Computed values

| Compound | Space group | Case | Functional | Remark | Result |
|---|---|---|---|---|---|
| AlIn4P4Sb | Imm2 | - | GAM | - | lowest Γ-point phonon frequency excluding acoustic modes (imaginary reported as negative) 40.85 1/cm |
| C4H4N8 | P21/c | at 6 GPa | rVV10 | doubtful | electron band mass 1.33 mₑ |
| CoMn5 | Amm2 | - | MEAM (force field) | without LO-TO splitting | maximum zone-center phonon frequency (no LO-TO splitting) 241 1/cm |
| ZnCd2HgS4 | I-42m | - | HSE06 | - | formation enthalpy -0.66 eV per atom |
| Ba2FeO6Ta | P4/mmm | P4/mmm order with 67% unlike pairs | PET-OMat-S (machine-learned potential) | not the ground state | B_0 142 GPa |
| CuAgAl2S2Te2 | P1 | P1 order with 67% unlike pairs | HSE06 | - | calculated energy band gap 2.40 eV |
| F6In2Sn | C2/m | - | RS-DDH | - | onset energy of strong light absorption (abs. coeff. 10/μm) 3.937 eV; reflectance at 589 nm 9.369 %; refractive index n (λ = 589 nm) 1.882; extinction coefficient k at 589 nm 0.000; refractive index n (λ = 193 nm) 1.302; extinction coefficient k at 193 nm 0.584 |
| Hf2IrSi2 | P4/mbm | - | rSCAN | doubtful: it includes the strain energy of another functional's geometry | formation enthalpy -1.06 eV per atom |
| O4WZn | P1 | - | mBEEF | doubtful: it includes the strain energy of another functional's geometry | energy per atom referenced to the P2/c atomic arrangement 91.62 meV atom⁻¹ |
| Au6HfMn | C2/m | +1.2% uniaxial strain along [010] | HSE06 | - | V/N 17.7 A^3/atom |
| Na2ScSe4Ti | P2/m | - | r²SCAN | - | magnetic moment per atom 0.12 μ_B/atom |
| C4Hf4Nb | I4/m | -1% biaxial strain in the (001) plane | PBEsol | - | V/N 13.0 A^3/atom |